First-principles data

compound, space group, functional, anisotropy constant K in r2SCAN [MJ/m³], anisotropy energy per magnetic atom in r2SCAN [meV], orbital moment of the most magnetic atom in r2SCAN [μB]
tetragonal As2 Ca2 Mg1 Mn2 O2, I4/mmm, r²SCAN with spin-orbit coupling in second variation, 0.43, 0.194, 0.013